First-principles data

Formula	Space group	Case	Functional	Remark	Result
HfZr	P$\bar{6}$m2	(21$\bar{3}$0) slab	DFT (r2SCAN)	-	specific surface energy 1.93 J/m²
pure-silica zeolite A (SiO$_2$)	-	S incorporated on the Si sublattice (S$_{\mathrm{Si}}$)	the study of a defect in HSE06 (with r²SCAN's lattice and size correction)	-	donor level below the CBM (HSE06) 5.14 eV; defect acceptor charge transition level (CTL) relative to E$_V$ from the HSE06 hybrid functional 6.45 eV; distance of the deepest charge transition level from the closer band edge, calculated with HSE06 2.21 eV
Co$_3$Si	P6$_3$/mmc	-	DFT (r2SCAN)	-	formation enthalpy -0.14 eV atom⁻¹
L21 ScPd$_2$Al	-	(331) slab	DFT (r2SCAN)	-	specific surface energy 1.53 J/m²
MnFePd$_6$	P4/mmm	(112) slab	DFT (r2SCAN)	-	specific surface energy 1.60 J/m²
InNb$_3$O$_9$	P2$_1$	-	hybrid DFT (HSE06)	-	volume per atom 12.3 Å^3/atom
NdTm$_3$S$_6$	P2$_1$/m	-	DFT (r2SCAN)	4f levels left out	calculated band gap 1.32 eV
Ba$_3$O$_2$Br	P2$_1$/m	-	DFT (r2SCAN)	-	bulk modulus B 22 GPa
Ag$_2$BeSnTe$_4$	I$\bar{4}$	-	DD-r²SCANH with spin-orbit coupling	-	energy by which the lowest direct gap exceeds the band gap with the DD-r2SCANH functional 0.10 eV
CaYIn	P63/mmc	-	DFT (r2SCAN)	-	volume per atom 29.2 Å^3/atom
Cd3TeS2	Cmc21	-	r²SCAN+rVV10	-	D$_{calc}$ 5.25 g/cm3; energy above the convex hull of competing phases 14 meV atom⁻¹; cohesive energy E$_c$ 2.79 eV atom⁻¹
VFe$_3$Si$_2$	C2/m	-	DFT (r2SCAN)	-	D$_{calc}$ 7.05 g/cm3; energy above the convex hull of competing phases 11 meV atom⁻¹; cohesive energy E$_c$ 5.00 eV atom⁻¹; DOS at E$_F$ 0.12 per eV per atom